monoclinic cesium tetrafluoroarsenite (space group C2, No. 5)
functional: WC
ΔEf: -2.46 eV/atom

monoclinic ordered Si0.25Ge0.75C (space group Cm, No. 8)
functional: PET-OMat-S (machine-learned potential)
ΔEf: 0.22 eV/atom

orthorhombic Mg2Rh (space group Cmcm, No. 63)
functional: PET-OMAD-S (machine-learned potential)
ΔEf: -0.34 eV/atom

orthorhombic Sc3RhGaAl2Ge2 (space group Amm2, No. 38)
functional: rev-vdW-DF2
remark: doubtful: it includes the strain energy of another functional's geometry
ΔEf: -0.83 eV/atom